At the r2SCAN+rVV10 level, (dimethylamino)dimethyl(3,3,3-trifluoropropyl)silane adsorbed on Cu (111), bare (0.88 nm² cell) (remark: crowded by its periodic images) shows a shortest distance from the molecule's N to the surface's Cu of 2.35 Å, an elongation of the molecule's most stretched Si-N bond on adsorption of 4 % and a net Bader charge of the adsorbed molecule of -0.04 e.